1. Janus PtSSe (space group P3m1), atomically thin sheet, 1 layer: rev-vdW-DF2 (remark: doubtful) electron affinity (EA) 4.18 eV
2. mercury selenide (HgSe), (110) slab, about 9 Å thick, with S for the outermost Se: LDA electron affinity (EA) 5.07 eV
3. CdCsIBr2 (space group P4/mmm): LDA (remark: doubtful: the cell and its end members may not have kept one structure) excess enthalpy over a mechanical mixture of Pm-3m CsCdBr3 and Pm-3m CsCdI3 10.09 meV atom⁻¹
4. Sn2TiS4Se2 (space group Cm), atomically thin sheet, 2 layers: rVV10 (remark: doubtful) ionization potential 6.10 eV
5. GeAsSe (space group Pnna), sheet, 2 layers: HSE06@PBE ionization potential 6.11 eV
6. In3PAsBi (space group C2): PBEsol length of lattice vector a 6.210 Å, b 18.76 Å, lattice parameter c 4.392 Å, ρ 6.050 g/cm³, mean distance to the closest neighbouring atom 2.658 Å, mean interatomic distance between bismuth and its 4 nearest neighbouring atoms 2.845 Å
7. Ba3NaN (11-20) surface (space group P63/mmc), 12.5 Å film: PBEsol surface formation energy 0.28 J/m2
8. HfZrPtS6, sheet: r²SCAN highest Γ-point phonon frequency of the simulation cell 335.8 cm^-1